Calculations on RuIr7 (space group Fm-3m, no. 225) with PBEsol yield a volume of 14.0 Å^3/atom.
Calculations on C14H10 (space group P21, no. 4) with rVV10 yield a calculated VBM–CBM gap of 2.69 eV.
Calculations on C2H6N10S2 (space group P-1, no. 2) with optB86b-vdW yield a calculated E_g (direct) of 2.351 eV.
With HSE06+D3, we obtain for Kr (space group Fm-3m, no. 225) (at 6 GPa) a calculated E_g (direct) of 9.173 eV. As measured, Kr (solid, Fm-3m) at ambient pressure has a band gap of 11.6 eV (single crystal).